Relaxed structures from a DFT study of a free-standing 1.2 nm thick (10-10) film of Al3Ir (P63/mmc); 10 atomic layers, both faces Al-terminated

They can include metastable forms, forms that only their symmetry keeps from distorting, and reference structures, such as a clean host or a free molecule. Many lattices were held, and may come from another functional.

A film (20 Al and 6 Ir atoms), relaxed in PBEsol:
26
Lattice="4.2693 0 0 0 7.7377 0 0 0 26.1" pbc="T T F"
Al 2.126 5.319 7.323
Al 2.126 2.558 7.54
Al 4.261 7.052 8.306
Al 4.26 4.366 8.826
Ir 4.261 1.859 8.873
Al 2.127 0.508 9.586
Ir 2.127 5.729 9.901
Al 2.127 3.137 10.154
Al 4.26 6.005 11.065
Al 4.261 1.804 11.29
Al 2.128 4.634 12.34
Al 2.127 7.289 12.406
Ir 2.126 2.084 12.593
Ir 4.261 5.953 13.519
Al 4.261 3.42 13.7
Al 4.26 0.765 13.771
Al 2.127 5.677 14.821
Al 2.127 2.135 15.047
Al 4.261 7.009 15.957
Ir 4.261 1.861 16.213
Al 4.261 4.379 16.518
Ir 2.126 5.729 17.237
Al 2.127 0.498 17.287
Al 2.127 3.183 17.796
Al 4.262 6.42 18.569
Al 4.261 1.444 18.792

A film (20 Al and 6 Ir atoms), relaxed in PBEsol:
26
Lattice="4.2693 0 0 0 7.7377 0 0 0 26.1" pbc="T T F"
Al 2.135 5.803 7.288
Al 2.135 1.934 7.506
Al 0 4.467 8.631
Al 0 7.139 8.631
Ir 0 1.934 8.826
Al 2.135 0.612 9.949
Al 2.135 3.257 9.949
Ir 2.135 5.803 9.98
Al 0 1.934 11.233
Al 0 5.803 11.156
Al 2.135 4.483 12.403
Al 2.135 7.123 12.403
Ir 2.135 1.934 12.476
Ir 0 5.803 13.624
Al 0 0.614 13.697
Al 0 3.254 13.697
Al 2.135 1.934 14.944
Al 2.135 5.803 14.867
Ir 0 1.934 16.12
Al 0 4.48 16.151
Al 0 7.126 16.151
Ir 2.135 5.803 17.274
Al 2.135 0.599 17.469
Al 2.135 3.27 17.469
Al 0 5.803 18.594
Al 0 1.934 18.812

A film (20 Al and 6 Ir atoms), relaxed in r2SCAN:
26
Lattice="4.2693 0 0 0 7.7377 0 0 0 26.1" pbc="T T F"
Al 2.126 5.307 7.349
Al 2.126 2.542 7.544
Al 4.261 7.061 8.457
Al 4.261 4.385 8.759
Ir 4.261 1.886 8.862
Al 2.126 0.568 9.649
Ir 2.127 5.772 9.932
Al 2.127 3.188 10.13
Al 4.261 5.905 11.105
Al 4.261 1.863 11.268
Al 2.127 4.591 12.395
Al 2.127 7.235 12.37
Ir 2.126 2.04 12.555
Ir 4.261 5.909 13.556
Al 4.261 0.723 13.715
Al 4.261 3.366 13.74
Al 2.127 5.732 14.842
Al 2.127 2.036 15.006
Al 4.261 7.057 15.981
Ir 4.261 1.904 16.179
Al 4.261 4.437 16.46
Ir 2.126 5.755 17.248
Al 2.126 0.517 17.351
Al 2.127 3.192 17.652
Al 4.261 6.409 18.567
Al 4.261 1.437 18.762
